Simulation summary

Formula & Space group & Functional & Result \\
\hline
tetragonal BaRhAgSb₂ & P4/nmm, #129 & r²SCAN+rVV10 & mean Ba Bader volume 25.7 Å^3; mean Rh Bader volume 21.8 Å^3; mean Ag Bader volume 22.2 Å^3; mean Sb Bader volume 26.6 Å^3 \\
FrRb2Ag3P2 & R-3m & r²SCAN+rVV10 & mean Fr Bader volume 40.7 Å^3; mean Rb Bader volume 26.7 Å^3; mean Ag Bader volume 24.7 Å^3; mean P Bader volume 31.5 Å^3 \\